Q: What does HSE06 hybrid DFT give for Hf$_4$GaS$_8$ in F$\bar{4}$3m, cubic?
A: The Poisson's ratio (Voigt–Reuss–Hill average) is 0.259, the v$_L$ (polycrystal) is 3.341 km/s, the isotropic aggregate V$_S$ is 1.906 km/s and the elastic Debye temperature θ$_D$ is 225.9 K.

Q: What does DFT (PBEsol) give for double perovskite Sr$_2$AlNbO$_6$?
A: The Poisson's ratio (Voigt–Reuss–Hill average) is 0.241, the v$_L$ (polycrystal) is 7.732 km/s, the isotropic aggregate V$_S$ is 4.515 km/s and the elastic Debye temperature θ$_D$ is 656.3 K.

Task: estimate the WC result for Au6InSb in I4/mmm.
Answer: Poisson's ratio (Voigt–Reuss–Hill average) 0.424, v$_L$ (polycrystal) 3.260 km/s, isotropic aggregate V$_S$ 1.182 km/s and elastic Debye temperature θ$_D$ 150.1 K

Q: What does B1WC give for MgTiIrAl in F$\bar{4}$3m, cubic?
A: The Poisson's ratio (Voigt–Reuss–Hill average) is 0.285, the v$_L$ (polycrystal) is 5.855 km/s, the isotropic aggregate V$_S$ is 3.209 km/s and the elastic Debye temperature θ$_D$ is 435.1 K.

Task: estimate the DFT (PBEsol) result for Pt7Ag in Fm-3m.
Answer: Poisson's ratio (Voigt–Reuss–Hill average) 0.360, v$_L$ (polycrystal) 4.311 km/s, isotropic aggregate V$_S$ 2.017 km/s and elastic Debye temperature θ$_D$ 273.2 K

Task: estimate the DFT (PBEsol) result for Ti$_2$MoGe$_2$ in P4/mbm, tetragonal.
Answer: Poisson's ratio (Voigt–Reuss–Hill average) 0.275, v$_L$ (polycrystal) 6.318 km/s, isotropic aggregate V$_S$ 3.520 km/s and elastic Debye temperature θ$_D$ 470.6 K

Task: estimate the DFT (PBEsol) result for BaLaPt$_4$ in F$\bar{4}$3m, cubic.
Answer: Poisson's ratio (Voigt–Reuss–Hill average) 0.329, v$_L$ (polycrystal) 3.927 km/s, isotropic aggregate V$_S$ 1.982 km/s and elastic Debye temperature θ$_D$ 244.2 K

Q: What does DFT (PBEsol) give for MgNbRuAl in F-43m?
A: The Poisson's ratio (Voigt–Reuss–Hill average) is 0.310, the v$_L$ (polycrystal) is 6.261 km/s, the isotropic aggregate V$_S$ is 3.287 km/s and the elastic Debye temperature θ$_D$ is 441.0 K.

Q: What does r2SCAN meta-GGA give for ZrCu4Mg in F-43m?
A: The Poisson's ratio (Voigt–Reuss–Hill average) is 0.294, the v$_L$ (polycrystal) is 5.413 km/s, the isotropic aggregate V$_S$ is 2.924 km/s and the elastic Debye temperature θ$_D$ is 400.1 K.

Task: estimate the r2SCAN meta-GGA result for AuSbAs in P2$_1$3, cubic (lattice fixed to that of AuBiAs).
Answer: Poisson's ratio (Voigt–Reuss–Hill average) 0.327, v$_L$ (polycrystal) 3.370 km/s, isotropic aggregate V$_S$ 1.709 km/s and elastic Debye temperature θ$_D$ 197.5 K

Task: estimate the DFT (PBEsol) result for K$_2$HfPoO$_6$ in Fm$\bar{3}$m, cubic.
Answer: Poisson's ratio (Voigt–Reuss–Hill average) 0.223, v$_L$ (polycrystal) 6.420 km/s, isotropic aggregate V$_S$ 3.832 km/s and elastic Debye temperature θ$_D$ 527.2 K

Task: estimate the r2SCAN meta-GGA result for Li$_3$BiO$_4$ in I$\bar{4}$3m, cubic.
Answer: Poisson's ratio (Voigt–Reuss–Hill average) 0.268, v$_L$ (polycrystal) 5.114 km/s, isotropic aggregate V$_S$ 2.881 km/s and elastic Debye temperature θ$_D$ 439.8 K

Task: estimate the r2SCAN meta-GGA result for Hg$_3$SnS$_4$ in Pm$\bar{3}$m, cubic.
Answer: Poisson's ratio (Voigt–Reuss–Hill average) 0.340, v$_L$ (polycrystal) 3.666 km/s, isotropic aggregate V$_S$ 1.803 km/s and elastic Debye temperature θ$_D$ 215.9 K

Task: estimate the DFT (PBEsol) result for WZnGa$_2$ in I$\bar{4}$m2, tetragonal.
Answer: Poisson's ratio (Voigt–Reuss–Hill average) 0.243, v$_L$ (polycrystal) 5.202 km/s, isotropic aggregate V$_S$ 3.033 km/s and elastic Debye temperature θ$_D$ 410.9 K

Task: estimate the DFT (PBEsol) result for Rb$_2$TaBr$_6$ in Fm$\bar{3}$m, cubic.
Answer: Poisson's ratio (Voigt–Reuss–Hill average) 0.273, v$_L$ (polycrystal) 2.196 km/s, isotropic aggregate V$_S$ 1.227 km/s and elastic Debye temperature θ$_D$ 128.5 K

Q: What does DFT (PBEsol) give for γ-CuBr?
A: The Poisson's ratio (Voigt–Reuss–Hill average) is 0.397, the v$_L$ (polycrystal) is 3.612 km/s, the isotropic aggregate V$_S$ is 1.495 km/s and the elastic Debye temperature θ$_D$ is 179.5 K.
Measurements on CuBr (F-43m) find a longitudinal speed of sound of 3.33 km/s (single crystal, low temperature, resonant Brillouin scattering) and a Debye temperature of 207 K (300 K).

Task: estimate the rVV10 result for Ca$_2$CrO$_3$I in P4/nmm, tetragonal.
Answer: Poisson's ratio (Voigt–Reuss–Hill average) 0.254

Q: What does HSE06 hybrid DFT give for A15 Zr$_3$Sn?
A: The Poisson's ratio (Voigt–Reuss–Hill average) is 0.339, the v$_L$ (polycrystal) is 4.673 km/s, the isotropic aggregate V$_S$ is 2.309 km/s and the elastic Debye temperature θ$_D$ is 274.4 K.

Q: What does HSE06 hybrid DFT give for Ta$_6$IrRh in Pm$\bar{3}$, cubic?
A: The Poisson's ratio (Voigt–Reuss–Hill average) is 0.274, the v$_L$ (polycrystal) is 5.056 km/s, the isotropic aggregate V$_S$ is 2.821 km/s and the elastic Debye temperature θ$_D$ is 364.4 K.

Q: What does DFT-LDA give for Ge$_7$C in P$\bar{4}$3m, cubic?
A: The Poisson's ratio (Voigt–Reuss–Hill average) is 0.222, the calculated Vickers hardness (empirical relation) is 9.153 GPa, the v$_L$ (polycrystal) is 5.442 km/s, the isotropic aggregate V$_S$ is 3.253 km/s and the elastic Debye temperature θ$_D$ is 402.6 K.

Task: estimate the LDA+U result for Sr3NiO in Pm-3m.
Answer: Poisson's ratio (Voigt–Reuss–Hill average) 0.285, v$_L$ (polycrystal) 4.213 km/s, isotropic aggregate V$_S$ 2.311 km/s and elastic Debye temperature θ$_D$ 266.1 K

Q: What does HSE06 hybrid DFT give for Li$_3$MgO in Pm$\bar{3}$m, cubic?
A: The Poisson's ratio (Voigt–Reuss–Hill average) is 0.340, the v$_L$ (polycrystal) is 6.194 km/s, the isotropic aggregate V$_S$ is 3.051 km/s and the elastic Debye temperature θ$_D$ is 425.6 K.

Q: What does r2SCAN meta-GGA give for MgSr in Pm$\bar{3}$m, cubic (remark: doubtful)?
A: The Poisson's ratio (Voigt–Reuss–Hill average) is 0.239.

Task: estimate the DFT (PBEsol) result for CaMgAl4 in F-43m.
Answer: Poisson's ratio (Voigt–Reuss–Hill average) 0.312, v$_L$ (polycrystal) 6.326 km/s, isotropic aggregate V$_S$ 3.309 km/s and elastic Debye temperature θ$_D$ 407.2 K

Q: What does r2SCAN meta-GGA give for InSbTe$_2$ in P4/mmm, tetragonal (remark: doubtful)?
A: The Poisson's ratio (Voigt–Reuss–Hill average) is 0.346, the v$_L$ (polycrystal) is 3.293 km/s, the isotropic aggregate V$_S$ is 1.598 km/s and the elastic Debye temperature θ$_D$ is 170.4 K.

Task: estimate the DFT (PBEsol) result for Sr2HfMoO6 in Fm-3m.
Answer: Poisson's ratio (Voigt–Reuss–Hill average) 0.292, v$_L$ (polycrystal) 6.652 km/s, isotropic aggregate V$_S$ 3.606 km/s and elastic Debye temperature θ$_D$ 509.1 K

Task: estimate the r2SCAN meta-GGA result for Cr$_6$InP in Pm$\bar{3}$, cubic (lattice fixed to that of Cr$_6$AlP).
Answer: Poisson's ratio (Voigt–Reuss–Hill average) 0.302, v$_L$ (polycrystal) 7.647 km/s, isotropic aggregate V$_S$ 4.076 km/s and elastic Debye temperature θ$_D$ 603.5 K

Q: What does r2SCAN+rVV10 give for Sn$_3$SeTe$_2$ in P$\bar{3}$m1, trigonal (lattice fixed to that of Ge$_3$SeTe$_2$)?
A: The Poisson's ratio (Voigt–Reuss–Hill average) is 0.334.

Task: estimate the r2SCAN meta-GGA result for MgZrNi$_4$ in F$\bar{4}$3m, cubic.
Answer: Poisson's ratio (Voigt–Reuss–Hill average) 0.299, v$_L$ (polycrystal) 6.037 km/s, isotropic aggregate V$_S$ 3.234 km/s and elastic Debye temperature θ$_D$ 455.9 K

Q: What does HSE06 hybrid DFT give for Mg4La4Li3CdIn4 in P-43m?
A: The Poisson's ratio (Voigt–Reuss–Hill average) is 0.267, the v$_L$ (polycrystal) is 3.895 km/s, the isotropic aggregate V$_S$ is 2.197 km/s and the elastic Debye temperature θ$_D$ is 247.1 K.

Task: estimate the DFT (PBEsol) result for MgLa3O in Pm-3m.
Answer: Poisson's ratio (Voigt–Reuss–Hill average) 0.264, v$_L$ (polycrystal) 4.255 km/s, isotropic aggregate V$_S$ 2.410 km/s and elastic Debye temperature θ$_D$ 270.4 K

Q: What does DFT (PBEsol) give for MnAlSn in P4/nmm?
A: The Poisson's ratio (Voigt–Reuss–Hill average) is 0.246, the v$_L$ (polycrystal) is 5.067 km/s, the isotropic aggregate V$_S$ is 2.942 km/s and the elastic Debye temperature θ$_D$ is 379.1 K.